Calculated properties

r²SCAN gives Hf at the Zr position (Hf_{Zr}) in Zr2Rh2Ag in P4/mbm (1 in 12) a substitution energy of -0.04 eV.
PET-OMat-S (machine-learned potential) gives Se at the Sb position (Se_{Sb}) in Ba2HgSbBi in Cmc21 (1 in 6) a substitution energy of -1.52 eV.
TM gives Ga substituting for Si (site 4 of 5) in GeSi7 in Pmma (1 in 28) (remark: doubtful: it includes the strain energy of another functional's geometry) a substitution energy of 0.67 eV.
AM05 predicts that Ba at the K position (Ba_{K}) (next to 4 K, 3 Mg and 4 Sn) in K4MgCdSn2 in P-6m2 (1 in 16) (remark: doubtful: it includes the strain energy of another functional's geometry) has a substitution energy of -0.64 eV.
LDA predicts that Ge substituting for P (site 4 of 5) in In5GaP5As in P3m1 (1 in 20) (remark: doubtful: it includes the strain energy of another functional's geometry) has a substitution energy of 1.23 eV.
r²SCAN+D3(BJ) gives P at the S position (P_{S}) (site 2 of 3) in ordered WS1.5Se0.5 in P1 (1 in 18) a substitution energy of 1.88 eV.
PBEsol gives Be at the Ga position (Be_{Ga}) (site 1 of 5) in In3Ga5P2As6 in P1 (1 in 10) a substitution energy of 0.64 eV.
HSE06+D3(BJ) gives a Lu dopant on a Sb site (site 1 of 3) in hexagonal Sb$_2$Te (sublattice concentration 1/24) a substitution energy of -1.47 eV.